Calculated properties

compound, space group, system, functional, calculated minimum vertical band gap [eV]
TiGeO4, Pmc21, -, GW (G0W0 from r²SCAN), 5.485
AlB2P3, P3m1, +0.75% uniaxial strain along [0001], TPSS, 1.578
ordered Ga0.5Al0.5As, P3m1, -, PBE0@PBE, 2.185
Cu3TaS2Te2, Cmm2, -, DFT-HSE06, 2.473
CaBi2O4, C2/m, -, HISS, 3.583
InGaAl2N4, P-42m, +1.6% biaxial strain in the (110) plane, WC, 1.605
ordered In0.6Ga0.4P0.6As0.4, Imm2, +2% equibiaxial strain in (001), r²SCAN+D4, 0.783
sodium tungstate, Fd-3m, -, M08-SO, 9.080
Sr6ZrO8, Fm-3m, -, DD-RSH-CAM, 6.731
Ag4Zn2Si2Se3S5, P1, +3% uniaxial strain along [100], r²SCAN0, 3.510
In2SSeTe, P21/m, on the lattice of Sb2SSeTe, GW (G0W0 from r²SCAN), 1.101
SrIn2S2Se2, Cccm, -, SG4, 2.018